Calculated properties

With rev-vdW-DF2, we obtain for TiBr4 on Si-terminated C54 TiSi2(111) with preadsorbed CH3 (8.8 nm⁻²) (in-plane cell area 1.36 nm²) (remark: this method missed its lab check on clean surfaces; the surface itself rearranges; may include a further rebuilding of the surface) an adsorption energy (negative if bound) of -0.52 eV.

Calculations on AlI3 on Al/Ni-terminated NiAl(110) with 3.2 preadsorbed PF3 per nm² (in-plane cell area 0.94 nm²) with rev-vdW-DF2 (remark: this method missed its lab check on clean surfaces; it may split as it lands) yield an adsorption energy (negative if bound) of -1.33 eV and a change in adsorption energy from the clean surface (positive if weaker) of 0.73 eV.

Calculations on SiH3(NiPr2) on aminated monoclinic HfO2(001) bearing 3.8 nm⁻² bridging NH2 and 3.8 nm⁻² bridging OH (molecular adsorbate, areal density 0.95 nm⁻²) with RPBE-D3//r2SCAN+rVV10 (remark: not checked against measurements; the surface is metastable, as it has a lower form) yield an adsorption energy (negative if bound) of -0.72 eV.

With rev-vdW-DF2//r2SCAN+rVV10, we obtain for AlMe2(OiPr) adsorbed on a free monolayer of WS2 (molecular adsorbate, areal density 0.72 nm⁻²) (remark: not checked against measurements; counts from the monomer, though the vapour can be largely dimers) an adsorption energy (negative if bound) of -0.62 eV.

With rev-vdW-DF2, we obtain for AlH3(N(CH3)3) adsorbed on Al-terminated Al3Ta(110) precovered with 7.2 Cl per nm² (1.4 nm² cell) (remark: this method missed its lab check on clean surfaces; the surface itself rearranges; an adsorbed state may be short-lived; the layer has a lower arrangement that the search missed; may include a further rebuilding of the surface) an adsorption energy (negative if bound) of -1.60 eV.

Calculations on CH3OH adsorbate on Ir(211) predosed with 1.6 hfac per square nanometre (1.82 nm² cell, hfac: hexafluoroacetylacetonate) with rev-vdW-DF2 (remark: this method missed its lab check on clean surfaces) yield an adsorption energy (negative if bound) of -1.54 eV.

With rev-vdW-DF2//r2SCAN+rVV10, we obtain for BCl3 on the (111) face of fluorinated bixbyite Y2O3 with 9.3 F/nm² (molecular adsorbate, areal density 0.52 nm⁻²) (remark: not checked against measurements; one of several forms of this termination) an adsorption energy (negative if bound) of -2.35 eV.

With rev-vdW-DF2//r2SCAN+rVV10, we obtain for Hf(NEtMe)4 adsorbed on fluorinated bixbyite In2O3(111), with 3.4 bridging F per nm² (molecular adsorbate, areal density 0.56 nm⁻²) (remark: not checked against measurements; a bond of the surface opens) an adsorption energy (negative if bound) of -2.27 eV.

Calculations on Al(Me-amd)(CH3)2 adsorbed on Al/Cu-terminated θ-CuAl2(101) (Me-amd: N,N'-dimethylacetamidinate) with r2SCAN+rVV10//rev-vdW-DF2 (remark: the same calculation in rev-vdW-DF2 missed its lab check) yield an adsorption energy (negative if bound) of -1.61 eV and a formation energy (against Al(s), CH4(g), NH3(g) and H2(g)) of 3.64 eV.

Calculations on HI adsorbed on I-precovered Mo(321) with 6.3 I atoms per nm² (in-plane cell area 1.11 nm²) with optB88-vdW//rev-vdW-DF2 (remark: the same calculation in rev-vdW-DF2 missed its lab check on clean surfaces; an adsorbed state may be short-lived) yield an adsorption energy (negative if bound) of -0.52 eV and a change in adsorption energy from the clean surface (positive if weaker) of 0.43 eV.

With rev-vdW-DF2//r2SCAN+rVV10, we obtain for CH4 adsorbed on Ge(100)-(2×1), with one SH and one H on each dimer, and every SH on the same side of the row (coverage 0.78 per nm², intact) (remark: not checked against measurements) an adsorption energy (negative if bound) of -0.12 eV.

Calculations on C5H5N/bare GaSb(110) (molecular adsorbate, areal density 0.63 nm⁻²) with ωB97M-V//r2SCAN+rVV10 (remark: the same calculation in r2SCAN+rVV10 missed its lab check) yield an adsorption energy (negative if bound) of -1.39 eV.